Calculated properties

| formula | case | theory | remark | result |
|---|---|---|---|---|
| Si-Cl cleavage by HF(aq) in Si(OH)3-Cl | 3 further explicit waters, etchant at 1 mol/L, direct path with no adduct | ωB97M-V/C-PCM//B3LYP-D4 | this method missed its lab check | Gibbs free energy of activation ΔG‡ at 25 °C for the greatest climb from the reactants or any previously reached minimum 50.7 kJ/mol; decadic logarithm of the Eyring–Polanyi rate per bond in s⁻¹ at 25 °C with etchant at 1 mol dm⁻³ 3.9 |
| the aqueous cleavage of the Si-O bond of Si(CH3)(OH)2-OSiH3 (a cluster model of a low-k organosilicate) by acid hydrolysis with H3O⁺ | 3 further explicit waters, etchant at 1 mol/L, associative path | ωB97M-V/SMD//B3LYP-D4 | this method missed its lab check; probably too high, as the hydronium must stay beside the bond | Gibbs free energy of activation ΔG‡ at 25 °C for the greatest climb from the reactants or any previously reached minimum 87.7 kJ/mol; decadic logarithm of the Eyring–Polanyi rate per bond in s⁻¹ at 25 °C with etchant at 1 mol dm⁻³ -2.6; log10 of the dilute-limit bimolecular TST rate constant per bond in M⁻¹ s⁻¹ at 25 °C -2.6 |
| the aqueous cleavage of the Si-Si bond of Si(SiH3)(OH)2-SiH3 (a cluster model of silicon) by H2F3⁻ | 3 further explicit waters, etchant at 1 mol/L, associative path | LC-ωPBE-D3(BJ)/SMD//B3LYP-D4 | this method missed its lab check | Gibbs free energy of activation ΔG‡ at 25 °C for the greatest climb from the reactants or any previously reached minimum 72.3 kJ/mol; decadic logarithm of the Eyring–Polanyi rate per bond in s⁻¹ at 25 °C with etchant at 1 mol dm⁻³ 0.1 |
| Si–N bond-breaking reaction between H3PO4 and Si(NHSiH3)2(OH)-NHSiH3 (silicon nitride in the cluster approximation) under aqueous conditions | 3 further explicit waters, etchant at 1 mol/L, associative path | r2SCAN-D4/SMD//B3LYP-D4 | this method missed its lab check; the vibrations don't confirm a saddle; ωB97M-V's Si-N barriers are far below those from measured etch rates | Gibbs free energy of activation ΔG‡ at 25 °C for the greatest climb from the reactants or any previously reached minimum 41.1 kJ/mol; decadic logarithm of the Eyring–Polanyi rate per bond in s⁻¹ at 25 °C with etchant at 1 mol dm⁻³ 5.6 |
| Ge–O scission by HF2⁻(aq) in the Ge(OH)3-OSi(OH)3 cluster representing the oxide of SiGe | 3 further explicit waters, etchant at 1 mol/L, an alternative to the lowest path found, associative path | ωB97M-V/C-PCM//B3LYP-D4 | this method missed its lab check; the vibrations don't confirm a saddle | Gibbs free energy of activation ΔG‡ at 25 °C for the greatest climb from the reactants or any previously reached minimum 32.2 kJ/mol |
| attack of OH⁻(aq) that breaks the In–O bond of In(OH)2(H2O)-OSi(OH)3 (a cluster representing indium silicate) | 3 further explicit waters, etchant at 1 mol/L, hydrolysis | ωB97M-V/C-PCM//B3LYP-D4 | this method missed its lab check; the metal has fewer neighbors than in many solids, so may react far more easily than its film; the metal may hold too few waters; ωB97M-V's barriers on metals are below measured ones; forms with a further bridge, which can be much lower, were left out | Gibbs free energy of activation ΔG‡ at 25 °C for the greatest climb from the reactants or any previously reached minimum 25.2 kJ/mol; decadic logarithm of the Eyring–Polanyi rate per bond in s⁻¹ at 25 °C with etchant at 1 mol dm⁻³ 8.4 |
| Si-Si bond cleavage in Si(SiH3)2(OH)-SiH3 (a cluster model of silicon) by HF in aqueous solution | 3 further explicit waters, etchant at 1 mol/L, associative path | DLPNO-CCSD(T)/CBS//B3LYP-D4 plus ωB97M-V/SMD solvation | this method missed its lab check | Gibbs free energy of activation ΔG‡ at 25 °C for the greatest climb from the reactants or any previously reached minimum 105.8 kJ/mol; decadic logarithm of the Eyring–Polanyi rate per bond in s⁻¹ at 25 °C with etchant at 1 mol dm⁻³ -5.7 |
| the aqueous cleavage of the Si-Si bond of SiH2F-SiH3 (a cluster model of silicon) by HF | 3 further explicit waters, etchant at 1 mol/L, associative path | ωB97M-V/C-PCM//B3LYP-D4 | this method missed its lab check | Gibbs free energy of activation ΔG‡ at 25 °C for the greatest climb from the reactants or any previously reached minimum 97.2 kJ/mol; decadic logarithm of the Eyring–Polanyi rate per bond in s⁻¹ at 25 °C with etchant at 1 mol dm⁻³ -4.2 |
| F⁻ attack on a GeF3-SnH3 cluster representing GeSn with Ge–Sn bond rupture in aqueous medium | 3 further explicit waters, etchant at 1 mol/L, an alternative to the lowest path found, associative path | r2SCAN-D4/SMD//B3LYP-D4 | this method missed its lab check; rough, as a constrained structure stands in for a saddle | Gibbs free energy of activation ΔG‡ at 25 °C for the greatest climb from the reactants or any previously reached minimum 99.2 kJ/mol |
| the aqueous cleavage of the Si-O bond of Si(OH)3-OSn(OH)3 (a cluster model of a silicate of Sn) by water | 3 further explicit waters, in pure water, associative path | PBE0-D3(BJ)/SMD//B3LYP-D4 | this method missed its lab check; the metal has fewer neighbors than in many solids, so may react far more easily than its film; the metal may hold too few waters; forms with a further bridge, which can be much lower, were left out | Gibbs free energy of activation ΔG‡ at 25 °C for the greatest climb from the reactants or any previously reached minimum 66.7 kJ/mol; base-10 logarithm of the per-bond Eyring rate (s⁻¹) in neat water at 25 °C 1.1 |
| the aqueous cleavage of the Si-Ge bond of Si(GeH3)(OH)2-GeH3 (a cluster model of SiGe) by OH⁻ | 3 further explicit waters, etchant at 1 mol/L, associative path | ωB97M-V/C-PCM//B3LYP-D4 | this method missed its lab check; ωB97M-V's barriers for Ge and SiGe are far above those from measured etch rates | Gibbs free energy of activation ΔG‡ at 25 °C for the greatest climb from the reactants or any previously reached minimum 44.4 kJ/mol; decadic logarithm of the Eyring–Polanyi rate per bond in s⁻¹ at 25 °C with etchant at 1 mol dm⁻³ 5.0 |
| Ge cluster model GeH2(OH)-GeH3 undergoing Ge-Ge oxidation by HO2⁻ in water | 3 further explicit waters, etchant at 1 mol/L, one-step oxidation | ωB97M-V/SMD//B3LYP-D4 | this method missed its lab check; ωB97M-V's barriers for Ge and SiGe are far above those from measured etch rates | Gibbs free energy of activation ΔG‡ at 25 °C for the greatest climb from the reactants or any previously reached minimum 86.0 kJ/mol; decadic logarithm of the Eyring–Polanyi rate per bond in s⁻¹ at 25 °C with etchant at 1 mol dm⁻³ -2.3; log10 of the dilute-limit bimolecular TST rate constant per bond in M⁻¹ s⁻¹ at 25 °C -2.3 |
| F⁻ attack on a GeF3-OGe(OH)3 cluster representing GeO2 with Ge–O bond rupture in aqueous medium | 3 further explicit waters, etchant at 1 mol/L, an alternative to the lowest path found, associative path | ωB97M-V/C-PCM//B3LYP-D4 | this method missed its lab check; rough, as a constrained structure stands in for a saddle | Gibbs free energy of activation ΔG‡ at 25 °C for the greatest climb from the reactants or any previously reached minimum 37.1 kJ/mol |
| aqueous Si-O scission with H2SO4 as the etching species (SiF3-OSiH3 cluster for SiO2) | 3 further explicit waters, etchant at 1 mol/L, its parts already together, an alternative to the lowest path found, associative path | ωB97M-V/SMD//B3LYP-D4 | this method missed its lab check | Gibbs free energy of activation ΔG‡ at 25 °C for the greatest climb from the reactants or any previously reached minimum 66.0 kJ/mol |
| F⁻ attack on a GeH(GeH3)(SiH3)-SiH3 cluster representing SiGe with Ge–Si bond rupture in aqueous medium | 3 further explicit waters, etchant at 1 mol/L, an alternative to the lowest path found, direct path with no adduct | r2SCAN-D4/SMD//B3LYP-D4 | this method missed its lab check; rough, as a constrained structure stands in for a saddle; ωB97M-V's barriers for Ge and SiGe are far above those from measured etch rates | Gibbs free energy of activation ΔG‡ at 25 °C for the greatest climb from the reactants or any previously reached minimum 175.3 kJ/mol |
| aqueous cleavage of the Si-Si bond of Si(BH3⁻)(SiH3)(OH)-SiH3 (a cluster model of silicon with boron) by HF | 3 further explicit waters, etchant at 1 mol/L, direct path with no adduct | ωB97M-V/C-PCM//B3LYP-D4 | this method missed its lab check | Gibbs free energy of activation ΔG‡ at 25 °C for the greatest climb from the reactants or any previously reached minimum 103.6 kJ/mol; decadic logarithm of the Eyring–Polanyi rate per bond in s⁻¹ at 25 °C with etchant at 1 mol dm⁻³ -5.4 |